{"compound": "Ti6CN2(103) surface", "space_group": "P42/mnm, #136", "method": "r2SCAN meta-GGA", "surface formation energy [J/m²]": 2.78}
{"compound": "Cu6Zn2Ge(210) surface", "space_group": "P-1, #2", "method": "r2SCAN meta-GGA", "surface formation energy [J/m²]": 1.18}
{"compound": "Sc6Fe2Tl", "space_group": "Immm", "system": "(011) surface", "method": "r2SCAN meta-GGA", "surface formation energy [J/m²]": 1.38}
{"compound": "Ag2ReCl6(10-14) surface", "space_group": "R-3, #148", "method": "r2SCAN+rVV10", "surface formation energy [J/m²]": 0.29}
{"compound": "La2NiSb(102) surface", "space_group": "Pnma, #62", "method": "r2SCAN meta-GGA", "surface formation energy [J/m²]": 0.94}
{"compound": "Ba3PbCl4F4(102) surface", "space_group": "P4mm, #99", "method": "r2SCAN+rVV10", "surface formation energy [J/m²]": 0.53}
{"compound": "Ag3NSeO3(0001) surface", "space_group": "R3c, #161", "method": "r2SCAN meta-GGA", "remark": "may be polar", "surface formation energy [J/m²]": 0.63}
{"compound": "Sc2PdAl", "space_group": "P4/mmm", "system": "(103) surface", "method": "r2SCAN meta-GGA", "surface formation energy [J/m²]": 1.46}
{"compound": "BaYCuS3", "space_group": "Cmcm", "system": "(011) surface", "method": "r2SCAN meta-GGA", "surface formation energy [J/m²]": 0.58}
{"compound": "InAl2F9(01-11) surface", "space_group": "P321, #150", "method": "r2SCAN meta-GGA", "surface formation energy [J/m²]": 0.92}
{"compound": "Y2Co2O7(211) surface", "space_group": "Fd-3m, #227", "method": "r2SCAN meta-GGA", "remark": "may be polar", "surface formation energy [J/m²]": 1.61}
{"compound": "Sc3Rh4Zn(11-23) surface", "space_group": "R-3m, #166", "method": "r2SCAN meta-GGA", "surface formation energy [J/m²]": 1.98}